GaAl4As5 (No. 4)
functional: HSE
calculated bandgap: 2.2 eV

BaPt4Si6P6 (No. 148)
functional: HSE
calculated Eg (direct): 0.15 eV

Re6OsIr (No. 187)
functional: r²SCAN
average volume per atom: 14 Å3/atom

ZnSc8Hf3Ti4N16 (No. 160)
functional: r²SCAN
smallest principal value of ħω_p: 3.27 eV
principal plasma energy ratio ħω_p,mid/ħω_p,max: 1
solar absorptance of a flat surface: 50 %
daylight transmittance at a film thickness of 10 nm: 80 %
−Re(ε)/Im(ε) at a wavelength of 633 nm: 0.00
633 nm reflectivity: 19 %

Lu3Sc4MgIr8 (Pm-3m)
functional: r²SCAN
electrical resistivity at 300 K: 3 μΩ cm

RbCuTeSe3 (P212121)
functional: HSE
calculated Eg (direct): 1.50 eV
calculated band gap including spin-orbit coupling: 1.27 eV

Mg2Si5O12 (No. 46)
functional: r2SCAN, of the electrons alone, at long wavelengths
n_max − n_min: 0.019
real part of the refractive index: 1.491

Ti2W3Re2Os (R-3m), (10-11) surface
functional: r²SCAN
surface energy σ: 3.5 J/m²